| crystal | space group | theory | incompressibility [GPa] |
|---|---|---|---|
| Zn₃MnFe₈O₁₆ | P4̄m2, No. 115 | r2SCAN+U | 181 |
| La₃MnGaS₇ | P6₃, No. 173 | DFT (r2SCAN) | 60 |
| pyrochlore Bi2Sn2O7 | Fd-3m | DFT (r2SCAN) | 176 |
| Ca₂InSn₂ | P4/mbm, No. 127 | DFT (r2SCAN) | 42 |
| Y₃Mg₂Zn₂ | C2/m, No. 12 | DFT (r2SCAN) | 51 |
| Sr₂Pt₄AlSi₃ | P4̄m2, No. 115 | DFT (r2SCAN) | 123 |
| BiVSe₂ | C2, No. 5 | DFT (r2SCAN) | 63 |
| V₂RuIr₅ | Amm2, No. 38 | DFT (r2SCAN) | 342 |
| KYP₂O₇ | P2₁/c, No. 14 | DFT (r2SCAN) | 34 |
| BiGa2SbO8 | Cmmm | DFT (r2SCAN) | 196 |
| Ca₂Pd₄GaGe₃ | P4̄m2, No. 115 | DFT (r2SCAN) | 100 |
| TiNbB₄ | P6/mmm, No. 191 | DFT (r2SCAN) | 278 |
| LaCoN | P4₂/mmc, No. 131 | DFT (r2SCAN) | 130 |
| BaAgGaF₆ | P312, No. 149 | DFT (r2SCAN) | 56 |
| AgB₂PO₆ | C2/c, No. 15 | r2SCAN+rVV10 | 47 |
| ScCu₅Zn₂ | P4/mmm, No. 123 | DFT (r2SCAN) | 122 |